First-principles data

Hf6NO (R-3), (11-20) surface, 11.0 Å film by HSE06 hybrid DFT → electron work function 3.30 eV
Au5Ag6Cu (Immm), (001) surface, 6.0 Å film by HSE06 hybrid DFT → electron work function 4.46 eV
rhombohedral MgSc$_2$Hf (R-3m), (10-10) surface, 3.7 Å thick layer by r2SCAN meta-GGA (remark: doubtful: a label or description may not fit the structure that was computed) → electron work function 3.52 eV
Rh3Ni (I4/mmm), (100) surface, 3.7 Å film by HSE06 hybrid DFT (remark: doubtful) → electron work function 4.58 eV
orthorhombic magnesium tetraboride (Pnma), (0 0 1) surface, 3.7 Å thick layer by TPSS → electron work function 3.90 eV
Ta2AlC MAX phase (P63/mmc), (10-10) surface, 8.0 Å film by r2SCAN meta-GGA → electron work function 4.28 eV
HfZn8 (I4/mmm), (110) surface, 11.7 Å film by r2SCAN+SOC → electron work function 4.35 eV
trigonal NiCuSb$_2$ (P-3m1), (10-10) surface, 3.5 Å thick layer by DFT-LDA → electron work function 4.94 eV
La6PS5 (C2/m), (010) surface, 18.6 Å film by N12 → electron work function 1.87 eV
Fe2RhAu, (100) film, about 8 Å thick ({110} on the underlying tetragonal axes) by r2SCAN meta-GGA → electron work function 4.73 eV
Ni2CuAl4 (Amm2), (010) surface, 6.9 Å film by r2SCAN+rVV10 → electron work function 4.21 eV
IrRh$_2$In$_4$, (10-11) slab, approximately 8 Å thick, indexed in the ordered unit cell, with Pb on the outermost In sites by MS-B86bl → electron work function 4.10 eV
CaNbB4 (P6/mmm), (11-20) surface, 6.2 Å film by SOGGA → electron work function 3.57 eV
Ag7Cu2 (R-3), (0001) surface, 13.6 Å film by r2SCAN meta-GGA → electron work function 4.45 eV
Ge$_3$C, (11-20) slab, ~7 Å slab cut parallel to the {110} planes of the cubic parent structure by DFT (PBEsol) → electron work function 4.49 eV
cubic MgIrAgIn (F-43m), (1 1 0) surface, 4.6 Å thick layer by DFT (PBEsol) → electron work function 4.01 eV